DFT results

| Compound | Space group | Theory | Remark | Result |
|---|---|---|---|---|
| CdS(0001) covered by Hf3Si2 | - | r2SCAN with HSE06 band edges | this method failed a lab check: a barrier's change between two contacts on one III–V crystal; this method failed a lab check: a barrier's change between two nitrides or other such compounds on Si or Ge | Schottky barrier to the conduction band -0.220 eV; Schottky barrier to the valence band 2.38 eV |
| V2SiO4 | Imma, #74 | r2SCAN | - | G 88 GPa; Young's modulus 229 GPa |
| Ta4CN | P312 | r2SCAN+rVV10 | - | DFT (r2SCAN+rVV10) work of adhesion to the copper (111) surface 4.60 J/m² |
| junction between CdSe and Mg0.75Cd0.25Te, pseudomorphic on CdSe0.5Te0.5(001) | - | HSE06 + SOC | - | barrier height for electrons going from CdSe to Mg0.75Cd0.25Te 1.43 eV; barrier height for holes going from CdSe to Mg0.75Cd0.25Te -0.196 eV; theoretical energy gap of CdSe 1.24 eV; theoretical energy gap of Mg0.75Cd0.25Te 2.47 eV |
| Cmcm InI(010)/Pca21 HfO2(110) | - | r2SCAN+rVV10 with HSE06 band edges | - | barrier height for holes going from InI to HfO2 3.04 eV; barrier height for electrons going from HfO2 to InI -1.58 eV |
| Pnma Cr3C(011)/F-43m ZnS(110) interface | - | r2SCAN+rVV10 | - | shortest interfacial contact distance 2.25 angstrom; interface dipole 0.297 eV |
| P6/mmm YGa2(10-11) on a Pnma YScO3(001) substrate | - | r2SCAN+rVV10 with HSE06 band edges | this method failed a lab check: a barrier's change between two metals on one substrate | Schottky barrier to the conduction band 2.28 eV; Schottky barrier to the valence band 4.02 eV |
| I-42d CuGaSe2(110)/F-43m SiGe(110) | - | r2SCAN+rVV10 with HSE06 band edges | - | barrier height for holes going from CuGaSe2 to SiGe -0.730 eV; barrier height for electrons going from SiGe to CuGaSe2 -0.374 eV |
| ZrS2/PdSe2 heterobilayer | - | HSE06 with r2SCAN's spin-orbit shift | - | theoretical energy gap of PdSe2 2.25 eV; theoretical energy gap of ZrS2 1.98 eV |
| Pnma Ru4Si3(001) on P-3m1 MgBr2(0001) | - | r2SCAN+rVV10 with HSE06 band edges | this method failed a lab check: a barrier's change between two metals on one substrate | Schottky barrier to the conduction band 1.52 eV; Schottky barrier to the valence band 3.94 eV |
| junction between Ga0.5625In0.4375As and Al0.5625Ga0.4375As0.6875Sb0.3125, pseudomorphic on In0.25Al0.75As(001) | - | HSE06 + SOC | - | barrier height for electrons going from Ga0.5625In0.4375As to Al0.5625Ga0.4375As0.6875Sb0.3125 0.872 eV; barrier height for holes going from Ga0.5625In0.4375As to Al0.5625Ga0.4375As0.6875Sb0.3125 -0.0461 eV; theoretical energy gap of Ga0.5625In0.4375As 0.743 eV; theoretical energy gap of Al0.5625Ga0.4375As0.6875Sb0.3125 1.57 eV |
| Fm-3m Cs2GeF6(111)/P21/m V2O5(001) | - | r2SCAN+rVV10 with HSE06 band edges | - | barrier height for holes going from Cs2GeF6 to V2O5 0.267 eV; barrier height for electrons going from V2O5 to Cs2GeF6 6.23 eV |
| I4/mmm In(101) on Pm-3m ScF3(110) | - | r2SCAN+rVV10 | this method failed a lab check: work of separation | ideal work of separation (W_sep) 0.155 J/m² |
| Fm-3m CaF2(111)/P4mm BaTiO3(100) interface | - | r2SCAN+rVV10 | - | ideal work of separation (W_sep) 0.806 J/m²; shortest interfacial contact distance 2.01 angstrom; interface dipole -0.675 eV |
| P-6m2 MoC(11-20) on P42/mnm SnO2(101), fit 2 | - | r2SCAN+rVV10 | this method failed a lab check: work of separation | ideal work of separation (W_sep) 2.67 J/m² |
| Pnnm RuSb2(010)/Pmc21 ScAlN2(100) [wurtzite (11-20)] | - | r2SCAN+rVV10 with HSE06 band edges | - | barrier height for holes going from RuSb2 to ScAlN2 1.70 eV; barrier height for electrons going from ScAlN2 to RuSb2 -1.99 eV |
| Fm-3m KCl(100)/Cmcm BaZnOS(010) | - | r2SCAN+rVV10 with HSE06 band edges | - | barrier height for holes going from KCl to BaZnOS -2.34 eV; barrier height for electrons going from BaZnOS to KCl 0.878 eV |
| Fm-3m KF(100)/Fm-3m CeO2(110) interface | - | r2SCAN+rVV10 | - | ideal work of separation (W_sep) 0.932 J/m²; shortest interfacial contact distance 2.50 angstrom; interface dipole -1.18 eV |
| I4/mmm Bi2O2Te(103) on R-3m CsICl2(12-32) | - | r2SCAN+rVV10 | - | ideal work of separation (W_sep) 0.268 J/m²; shortest interfacial contact distance 3.17 angstrom; interface dipole 0.824 eV |
| junction between MgTe0.9375S0.0625 and Mg0.75Zn0.25Te, pseudomorphic on CdTe(001) | - | HSE06 + SOC | - | barrier height for electrons going from MgTe0.9375S0.0625 to Mg0.75Zn0.25Te -0.102 eV; barrier height for holes going from MgTe0.9375S0.0625 to Mg0.75Zn0.25Te -0.240 eV; theoretical energy gap of MgTe0.9375S0.0625 2.81 eV; theoretical energy gap of Mg0.75Zn0.25Te 2.47 eV |
| Fm-3m SrF2(111)/Immm Sr2PdO3(001) | - | r2SCAN+rVV10 with HSE06 band edges | - | barrier height for holes going from SrF2 to Sr2PdO3 -4.78 eV; barrier height for electrons going from Sr2PdO3 to SrF2 2.26 eV |
| Fm-3m LiBr(100) on Cmc21 HfGeTe4(010) | - | r2SCAN+rVV10 | - | ideal work of separation (W_sep) 0.197 J/m²; shortest interfacial contact distance 2.95 angstrom; interface dipole 0.304 eV |
| P4/nmm PbClF(001)/P-3m1 Ba5Nb4O15(0001) | - | r2SCAN+rVV10 with HSE06 band edges | - | barrier height for holes going from PbClF to Ba5Nb4O15 -1.81 eV; barrier height for electrons going from Ba5Nb4O15 to PbClF -1.63 eV |
| Fm-3m Au(111) on R-3m NaYS2(0001) | - | r2SCAN+rVV10 | this method failed a lab check: work of separation | ideal work of separation (W_sep) 0.503 J/m² |